First-principles data

tetragonal Fe2Ni12AlGa in I4/mmm
functional: MACE-MPA-0 (machine-learned potential)
transverse speed of sound in a polycrystal: 3.285 km/s
elastic Debye temperature: 487.1 K

tetragonal K4Mg4As2BiSb in I4mm
functional: DFT-PBEsol
transverse speed of sound in a polycrystal: 2.186 km/s
elastic Debye temperature: 234.1 K

In2Al2GaP3S3 in Pmm2
functional: DFT-r2SCAN
transverse speed of sound in a polycrystal: 2.765 km/s
elastic Debye temperature: 321.5 K

monoclinic Mg3CdHgSeTe4 in Cm
functional: DFT-PBEsol
transverse speed of sound in a polycrystal: 1.592 km/s
elastic Debye temperature: 167.3 K
hole mass (harmonic mean over directions): 0.274 m_e

trigonal SrCa5Zn4Ga2 in P3m1
functional: MACE-MPA-0 (machine-learned potential)
transverse speed of sound in a polycrystal: 2.451 km/s
elastic Debye temperature: 272.6 K

monoclinic Zn3Cd5S8 in Cm
functional: MACE-MPA-0 (machine-learned potential)
transverse speed of sound in a polycrystal: 2.148 km/s
elastic Debye temperature: 249.5 K

orthorhombic Ca2Y4Au4ZnAgIn6 in Imm2
functional: PET-MAD-S 1.6 (machine-learned potential)
transverse speed of sound in a polycrystal: 1.848 km/s
elastic Debye temperature: 216.9 K

tetragonal Cs4K4TeSe3 in I4mm
functional: DFT-PBEsol
transverse speed of sound in a polycrystal: 1.329 km/s
elastic Debye temperature: 129.4 K

monoclinic Cd3Zn2Te4Se in Cm
functional: Stillinger-Weber (force field)
transverse speed of sound in a polycrystal: 1.981 km/s
elastic Debye temperature: 211.5 K

orthorhombic VCr7Fe in Fmm2
functional: MACE-MPA-0 (machine-learned potential)
transverse speed of sound in a polycrystal: 3.935 km/s
elastic Debye temperature: 571.6 K

orthorhombic Zr4TiC4N in Imm2
functional: PET-OMat-S (machine-learned potential)
transverse speed of sound in a polycrystal: 4.962 km/s
elastic Debye temperature: 706.5 K

rhombohedral Co2PdNi4 in R-3m
functional: DFT-PBEsol
transverse speed of sound in a polycrystal: 3.323 km/s
elastic Debye temperature: 494.3 K

monoclinic V3Si5Ge in C2
functional: PET-OMat-S (machine-learned potential)
transverse speed of sound in a polycrystal: 4.982 km/s
elastic Debye temperature: 694.1 K

tetragonal Ca4MnCu5Ni2As8 in I-42m
functional: PET-OMat-S (machine-learned potential)
transverse speed of sound in a polycrystal: 2.298 km/s
elastic Debye temperature: 293.8 K

triclinic MoWP2O8F2 in P-1
functional: PET-OMat-S (machine-learned potential)
transverse speed of sound in a polycrystal: 2.181 km/s
elastic Debye temperature: 301.1 K

Pt2Co3Ni2Al7 in P2/m
functional: SevenNet-l3i5 (machine-learned potential)
transverse speed of sound in a polycrystal: 2.208 km/s
elastic Debye temperature: 319.1 K

Mg2YSc3Pd6 in I4mm
functional: DFT-r2SCAN
transverse speed of sound in a polycrystal: 2.235 km/s
elastic Debye temperature: 286.5 K

trigonal BaTaSbO6 in P312
functional: MACE-MPA-0 (machine-learned potential)
transverse speed of sound in a polycrystal: 2.594 km/s
elastic Debye temperature: 338.6 K

monoclinic MgBeHg4S6 in Cm
functional: PET-OMat-S (machine-learned potential)
transverse speed of sound in a polycrystal: 1.819 km/s
elastic Debye temperature: 211.8 K

orthorhombic FeNi5Pt in Imm2
functional: SevenNet-0 (machine-learned potential)
transverse speed of sound in a polycrystal: 2.465 km/s
elastic Debye temperature: 364.3 K

cubic Ti6AlSnC2 in Fm-3m
functional: MACE-MPA-0 (machine-learned potential)
transverse speed of sound in a polycrystal: 3.900 km/s
elastic Debye temperature: 528.2 K

orthorhombic Au3TaSe2S2 in Cmm2
functional: PET-OMat-S (machine-learned potential)
transverse speed of sound in a polycrystal: 1.497 km/s
elastic Debye temperature: 162.5 K

triclinic Pb2CdS2Se in P1
functional: DFT-PBEsol
remark: doubtful: it relaxed to a cell whose proportions differ from the given one's by over 8%
transverse speed of sound in a polycrystal: 1.660 km/s
elastic Debye temperature: 186.9 K

trigonal BaSr3Zn3F14 in P31m
functional: SevenNet-0+D3(BJ) (machine-learned potential)
transverse speed of sound in a polycrystal: 2.381 km/s
elastic Debye temperature: 327.1 K

orthorhombic MgZnHg2SeTe3 in Pmm2
functional: MACE-MPA-0 (machine-learned potential)
transverse speed of sound in a polycrystal: 1.576 km/s
elastic Debye temperature: 164.1 K

triclinic LiAgHgSnS3Te in P1
functional: DFT-PBEsol
transverse speed of sound in a polycrystal: 1.641 km/s
elastic Debye temperature: 187.6 K

hexagonal Ba6GaBiSb in P-6
functional: PET-MAD-S 1.6 (machine-learned potential)
transverse speed of sound in a polycrystal: 1.538 km/s
elastic Debye temperature: 145.7 K

orthorhombic Y3LuSc4In4O2 in Amm2
functional: SevenNet-0 (machine-learned potential)
transverse speed of sound in a polycrystal: 1.797 km/s
elastic Debye temperature: 213.2 K

monoclinic Ni4AgAuSn8 in C2/m
functional: MACE-MPA-0 (machine-learned potential)
transverse speed of sound in a polycrystal: 1.978 km/s
elastic Debye temperature: 240.6 K

monoclinic Cd5STe3Se in Pm
functional: PET-OMat-S (machine-learned potential)
transverse speed of sound in a polycrystal: 1.624 km/s
elastic Debye temperature: 169.4 K

orthorhombic Ni5Sn in Cmmm
functional: DFT-PBEsol
transverse speed of sound in a polycrystal: 2.757 km/s
elastic Debye temperature: 405.5 K
spin polarisation near the Fermi level: -10.78 %

orthorhombic CsRb3Au4O4 in Imm2
functional: MACE-MPA-0 (machine-learned potential)
transverse speed of sound in a polycrystal: 1.246 km/s
elastic Debye temperature: 140.0 K